- Sr3CaSiI4 in C2/m, monoclinic: HSE06 under pressure (with r2SCAN+rVV10's cells and pressures) HSE06 minimum direct gap deformation potential dE_g^dir/d ln V 3.59 eV
- InPaF6 in P-6, hexagonal: HSE06 under pressure (with r2SCAN's cells and pressures) HSE06 minimum direct gap deformation potential dE_g^dir/d ln V 4.22 eV
- BaSr3SiI4 in C2/m, monoclinic: HSE06 under pressure (with r2SCAN's cells and pressures) HSE06 minimum direct gap deformation potential dE_g^dir/d ln V 3.05 eV
- Na4LiAu3O4 in Pmn21: HSE06 under pressure (with r2SCAN's cells and pressures) HSE06 minimum direct gap deformation potential dE_g^dir/d ln V 0.08 eV
- scheelite-type silver pertechnetate: HSE06 under pressure (with r2SCAN's cells and pressures) HSE06 minimum direct gap deformation potential dE_g^dir/d ln V 4.94 eV
- CsNa2Pb2Cl7 in I4/mmm, tetragonal: HSE06 under pressure (with r2SCAN's cells and pressures) HSE06 minimum direct gap deformation potential dE_g^dir/d ln V 3.01 eV
- Tl6SnI10 in P-31c, trigonal: HSE06 under pressure (with r2SCAN+rVV10's cells and pressures) HSE06 minimum direct gap deformation potential dE_g^dir/d ln V 3.51 eV
- Tl3VSe4 in I-43m, cubic: HSE06 under pressure (with r2SCAN's cells and pressures) HSE06 minimum direct gap deformation potential dE_g^dir/d ln V 1.78 eV
- CsAgBr2 in I-4m2, tetragonal: HSE06 under pressure (with r2SCAN+rVV10's cells and pressures) HSE06 minimum direct gap deformation potential dE_g^dir/d ln V -1.70 eV
- Cs4SrS3 in Cmc2_1, orthorhombic: HSE06 under pressure (with r2SCAN's cells and pressures) HSE06 minimum direct gap deformation potential dE_g^dir/d ln V -1.85 eV
- SrGa2S4 (strontium gallium sulfide) in Fddd, orthorhombic: HSE06 under pressure (with r2SCAN's cells and pressures) HSE06 minimum direct gap deformation potential dE_g^dir/d ln V 0.45 eV
- CsAu3S2 in P-3m1, trigonal: HSE06 under pressure (with r2SCAN+rVV10's cells and pressures) HSE06 minimum direct gap deformation potential dE_g^dir/d ln V 4.71 eV
- Ca4LaSbTe4 in Immm, orthorhombic: HSE06 under pressure (with PBEsol's cells and pressures) HSE06 minimum direct gap deformation potential dE_g^dir/d ln V 2.32 eV
- Cs2NSe6 in P-1, triclinic: HSE06 under pressure (with r2SCAN's cells and pressures) HSE06 minimum direct gap deformation potential dE_g^dir/d ln V 0.38 eV
- Ba3As2S8 in C2/c: HSE06 under pressure (with r2SCAN's cells and pressures) HSE06 minimum direct gap deformation potential dE_g^dir/d ln V 2.89 eV
- Ba2ScAlTe2Se3 in Cmc2_1, orthorhombic: HSE06 under pressure (with r2SCAN+rVV10's cells and pressures) HSE06 minimum direct gap deformation potential dE_g^dir/d ln V 1.32 eV
- K2NaGaP2 in Ibam, orthorhombic: HSE06 under pressure (with r2SCAN+rVV10's cells and pressures) HSE06 minimum direct gap deformation potential dE_g^dir/d ln V -5.34 eV
- RbKTe in P6_3/mmc, hexagonal: HSE06 under pressure (with r2SCAN+rVV10's cells and pressures) HSE06 minimum direct gap deformation potential dE_g^dir/d ln V -2.73 eV
- CsCuZrSe3 in Cmcm, orthorhombic: HSE06 under pressure (with r2SCAN+rVV10's cells and pressures) HSE06 minimum direct gap deformation potential dE_g^dir/d ln V 1.11 eV